According to GFN1-xTB (tight binding), ordered CuBr0.25Cl0.75 [P-43m] has a bulk modulus of 57 GPa.

At the PET-OMat-S (machine-learned potential) level, CoAg2Sn2 [P-6m2] shows a bulk modulus of 91 GPa.

According to DFT (PBEsol), Ge3 Si2 Sn1 [P3m1] has a bulk modulus of 69 GPa.

At the PET-OMAD-S+D3(BJ) (machine-learned potential) level, MoSeTe [Pmma] shows a bulk modulus of 68 GPa.

According to SevenNet-l3i5 (machine-learned potential), InAl2GaO6 [R3] has a bulk modulus of 196 GPa.

At the r2SCAN meta-GGA level, ordered Sn0.25Si0.25Ge0.5 [Cm] shows a bulk modulus of 68 GPa.

According to MACE-MPA-0 (machine-learned potential), ZrTi2N3 [C2/c] has a bulk modulus of 243 GPa.

At the PET-MAD-S 1.6 (machine-learned potential) level, TaWSi4 [P-1] shows a bulk modulus of 171 GPa.

According to DFT (PBE), Ag2CuSn [Pmm2] has a bulk modulus of 86 GPa.

At the PET-MAD-S 1.6+D3(BJ) (machine-learned potential) level, ordered AlP0.5Sb0.5 [Cm] shows a bulk modulus of 64 GPa.

At the DFT (PBE) level, AlInO3 (aluminum indium oxide) [R3c] shows a bulk modulus of 168 GPa.

According to DFT (PBEsol), chalcopyrite AgGaTe2 has a bulk modulus of 49 GPa. Experiment gives AgGaTe2 (I-42d) a bulk modulus of 35.7 GPa (chalcopyrite).